formula	system	theory	remark	result
V_Al near the Al2O3/Al0.25Ga0.75N(0001) interface	Al0.25Ga0.75N side of interface 1, the Ga-face (0001) of Al0.25Ga0.75N facing Al2O3, 6.0 Å in, 4 N neighbours	DFT (r2SCAN)	one site in one model; the same calculation in HSE06 missed its lab check	transition level above valence band of Al0.25Ga0.75N (0/-1) 1.12 eV; transition level above valence band of Al0.25Ga0.75N (-1/-2) 1.56 eV; transition level above valence band of Al0.25Ga0.75N (-2/-3) 1.99 eV
Ga vacancy near the SiO2/Al0.25Ga0.75N interface, polar faces	3.9 Å deep in Al0.25Ga0.75N from interface 2, the N-polar (000-1) face of Al0.25Ga0.75N in contact with SiO2, 4-fold N coordinated	DFT (r2SCAN)	one site in one model; not converged with the cell's size; an unsure charge correction; the same calculation in HSE06 missed its lab check	transition level above valence band of Al0.25Ga0.75N (-1/-2) 1.30 eV; transition level above valence band of Al0.25Ga0.75N (-2/-3) 1.68 eV
N vacancy near the interface of Si3N4 deposited on the polar faces of Al0.25Ga0.75N	in Al0.25Ga0.75N, 5.9 Å from interface 2 (Al0.25Ga0.75N (000-1), N face, against Si3N4), 2 Al + 2 Ga neighbours	DFT (r2SCAN)	one site in one model; one charge is only metastable; the same calculation in HSE06 missed its lab check	transition level above valence band of Al0.25Ga0.75N (0/-1) 3.06 eV